Computed values

We ran r2SCAN+U, scaled to measurement on MgAlON (Pca2$_1$) and found that its energy of Mn²⁺'s emission from r2SCAN+U is 2.35 eV. When Ba$_3$MoN$_3$ (R$\bar{3}$) is calculated with DFT (r2SCAN), the shear modulus is 28 GPa and the Young's modulus is 71 GPa. When Ag$_5$Au$_2$ (C2/c) is calculated with DFT (r2SCAN), the density is 12.74 g/cm³, the energy above competing phases is 10 meV/atom, the cohesive energy is 3.08 eV/atom and the states at Fermi level is 0.27 per eV per atom. When KCu$_2$Se$_2$ (I4/mmm) is calculated with DFT (r2SCAN), the bulk modulus is 38 GPa. When Pb$_2$Mn$_3$O$_8$ (C2/m) is calculated with r2SCAN+U+rVV10, the barrier to sliding is 18.44 meV/Å² and the barrier to sliding, at the harder gap if there are two is 18.44 meV/Å². We ran DFT-PBEsol on MoTe (P6$_3$/m) and found that its bulk modulus is 27 GPa. When Y2(CN2)3 (C2/m) is calculated with DFT (r2SCAN), the magnetic moment is 0.00 μB/atom. When the (231) surface of Ti$_2$Mo$_3$Si$_3$ (I4/m) is calculated with DFT (r2SCAN), the surface energy is 2.47 J/m2. We ran r2SCAN, against HSE06's band edges on a Pd atom occupying a Cu lattice site (Pd$_{\mathrm{Cu}}$) in Cu$_6$Zn$_3$Sn$_3$Se$_4$S$_8$ (Cm) and found that its defect's acceptor level, above the valence-band top is 0.81 eV and its defect's deepest level, from the nearer band edge is 0.12 eV. We ran DFT (r2SCAN) on V$_{16}$PSe$_{15}$ (Cm) and found that its magnetic moment is 0.00 μB/atom. When Bi$_4$As$_2$Se$_3$ (P$\bar{3}$m1) is calculated with vdW-DF3-opt2, the exfoliation energy is 22.5 meV/Å². When Li$_7$VAs$_4$ (P4$_2$/nmc) is calculated with hybrid DFT (HSE06), the theoretical least direct gap is 1.17 eV and the theoretical band gap with spin-orbit coupling is 1.17 eV.